First-principles data

We ran r2SCAN + T-matrix and Boltzmann transport on chlorine incorporated on the carbon sublattice (Cl_C) in 3C-silicon carbide in F-43m (charge +3, no free-carrier scattering, 1e20 defects/cm³) (remark: this method missed its lab check on dopants that give free carriers; may not be converged in the phonon mesh) and found that its κL (300 K, defect mass perturbation only) is 368 W/mK.